Simulation summary

Within r²SCAN, substitutional Ge on the In site at a perfect screw dislocation in cubic InP [F-43m] (Burgers vector 1/2⟨110⟩, line along ⟨110⟩, core structure: glide set, reconstructed with a double period, one defect per 16.7 Å of line) (remark: not checked against measurements) is found to have an ε(+1/0) − E_VBM,bulk at the core of 0.85 eV and an ε(0/-1) − E_VBM,bulk at the core of 0.89 eV. Within r²SCAN, Tl on Si's site at the Lomer edge dislocation in Si [Fd-3m] (Burgers vector 1/2⟨110⟩, line along ⟨110⟩, glide plane (001), core structure: 5/7 ring, one defect per 15.4 Å of line) (remark: not checked against measurements; the crystal between the cell's cores is strongly sheared) is found to have a charge transition level ε(0/-1) in the bulk, relative to the VBM of 0.11 eV. Within HSE06 on r2SCAN geometries, V_N at the perfect screw dislocation core in cubic BN [F-43m] (b = 1/2⟨110⟩, line direction ⟨110⟩, lowest-energy core structure found, one defect per 10.2 Å of line) (remark: not checked against measurements) is found to have a charge transition level ε(+1/-3) in the bulk, relative to the VBM of 4.51 eV. Within r²SCAN, selenium on the nitrogen sublattice at a threading mixed dislocation with b = 1/3⟨11-23⟩ in hexagonal AlN [P6_3mc] (b = 1/3⟨11-23⟩, line direction [0001], slip plane (1-100), lowest-energy core found, one defect every 10.0 Å along the line) (remark: not checked against measurements) is found to have an ε(+1/0) − E_VBM,bulk at the core of 2.02 eV, an ε(0/-1) − E_VBM,bulk at the core of 2.74 eV and a charge transition level ε(+1/0) in the bulk, relative to the VBM of 4.60 eV. Within r²SCAN, nitrogen on the silicon sublattice at the C-core 90° Shockley partial dislocation in cubic SiC [F-43m] (Burgers vector 1/6⟨112⟩, line along ⟨110⟩, glide plane (111), core structure: glide set, with the double-period reconstruction, one defect per 12.3 Å of line) (remark: not checked against measurements) is found to have an ε(+1/0) − E_VBM,bulk at the core of 1.12 eV, an ε(0/-1) − E_VBM,bulk at the core of 1.55 eV and a charge transition level ε(+1/0) in the bulk, relative to the VBM of 1.35 eV. Within r²SCAN, N_P at the P core of the 30° Shockley partial dislocation in cubic BP [F-43m] (Burgers vector 1/6⟨112⟩, line along ⟨110⟩, glide plane (111), core structure: glide set, with its core atoms paired along the line, one defect per 12.8 Å of line) (remark: not checked against measurements; includes the potential of a charged line, which depends on the cell) is found to have an ε(0/-1) − E_VBM,bulk at the core of 0.32 eV and an ε(-1/-2) − E_VBM,bulk at the core of 0.81 eV. Within r²SCAN, substitutional Mn on the Ge site at a perfect screw dislocation in cubic Ge [Fd-3m] (Burgers vector 1/2⟨110⟩, line along ⟨110⟩, core structure: glide set, reconstructed with a double period, one defect per 16.1 Å of line) (remark: not checked against measurements) is found to have a charge transition level ε(0/-1) in the bulk, relative to the VBM of 0.13 eV and a charge transition level ε(-1/-2) in the bulk, relative to the VBM of 0.29 eV. The Ga vacancy at the Ga core of the 30° Shockley partial in GaSb [F-43m] (Burgers vector 1/6⟨112⟩, line along ⟨110⟩, glide plane (111), core structure: glide set, with its core atoms paired along the line, one defect per 17.3 Å of line) was studied in r²SCAN (remark: not checked against measurements), where its charge transition level ε(0/-1) in the bulk, relative to the VBM equals 0.06 eV, its charge transition level ε(-1/-2) in the bulk, relative to the VBM equals 0.15 eV and its charge transition level ε(-2/-3) in the bulk, relative to the VBM equals 0.28 eV.